## GST-124 (GeSb2Te4), sheet, biaxial in-plane strain ε = +3%
DFT-PBEsol results
ΔE vs. the undeformed cell: 12.99 meV per atom
average in-plane stress σ2D (+ tensile, − compressive): 3.046 N/m

## HfTiS2Se2, sheet, uniaxial ε = +1.5% along the shortest lattice translation
DFT-PBE results
ΔE vs. the undeformed cell: 1.917 meV per atom
σ2D (uniaxial, tensile positive): 1.071 N/m

## thallium hexachlorostannate (Tl2SnCl6) (Fm-3m, cubic), -3.6% isotropic strain within the (001) plane
DFT (LDA) results
ΔE vs. the undeformed cell: 12.33 meV per atom
direction-averaged in-plane stress σip (positive for tension): -2.577 GPa

## V4CN3 (P3m1), -2.25% uniaxial strain along [11-20], other dimensions held
MACE-MPA-0 (machine-learned potential) results
remark: doubtful: it relaxed to a cell whose proportions differ from the given one's by over 8%
ΔE vs. the undeformed cell: 3.687 meV per atom
σ_uniaxial (tensile > 0): -4.942 GPa

## HfZrGe2O8 (I-4, tetragonal), -1% isotropic strain within the (001) plane
DFT-r2SCAN results
ΔE vs. the undeformed cell: 3.545 meV per atom
direction-averaged in-plane stress σip (positive for tension): -5.128 GPa

## InGa5P6 (P3m1, trigonal), sheared by +3.6% between the [1-100] and [11-20] axes
PET-OMat-S (machine-learned potential) results
ΔE vs. the undeformed cell: 3.745 meV per atom
shear stress component: 1.549 GPa

## wurtzite AlAs (P63mc), +1.5% biaxial strain in the (0001) plane
rev-vdW-DF2 results
ΔE vs. the undeformed cell: 5.033 meV per atom
direction-averaged in-plane stress σip (positive for tension): 2.235 GPa

## In2TeSe, sheet, uniaxial strain of +2% in the sheet plane, transverse to the shortest primitive vector
DFT-r2SCAN results
ΔE vs. the undeformed cell: 2.253 meV per atom
σ2D (uniaxial, tensile positive): 0.941 N/m

## WMo2 (Fmmm, orthorhombic), (100) biaxial strain, ε∥ = +2%, ε⊥ = 0
CHGNet 0.3.0 (machine-learned potential) results
ΔE vs. the undeformed cell: 24.71 meV per atom
direction-averaged in-plane stress σip (positive for tension): 10.85 GPa

## AuScO2 (P6_3/mmc, hexagonal), +1.5% isotropic strain within the (0001) plane
PET-OMat-S (machine-learned potential) results
ΔE vs. the undeformed cell: 3.546 meV per atom
direction-averaged in-plane stress σip (positive for tension): 2.705 GPa

## molybdenum(IV) selenide (MoSe2), sheet, in-plane uniaxial ε = +2.4%, ⊥ shortest lattice translation, other dimensions kept constant
Stillinger-Weber (force field) results
ΔE vs. the undeformed cell: 6.035 meV per atom
σ2D (uniaxial, tensile positive): 2.505 N/m

## SiGe (P-3m1), +2.4% biaxial strain in the (11-20) plane, other dimensions held
DFT-PBE results
ΔE vs. the undeformed cell: 13.99 meV per atom
direction-averaged in-plane stress σip (positive for tension): 4.057 GPa